## O_i near the SiO₂/4H-SiC(11-20) interface, 1.0 Å into the amorphous SiO2 from interface 2, bonded to 2 Si at charge +2, bonded to 2 Si at charge -2
HSE06 results
remark: one site in one model; its rebonding leaves an atom further out short of a bond
total spin magnetic moment (q = -2): 0.00 Bohr magnetons
length of the shortest bond formed by the O atom, with Si, charge state -2: 1.638 Å
net atomic charge on the O atom from IAO population analysis, charge state -2: -0.93 e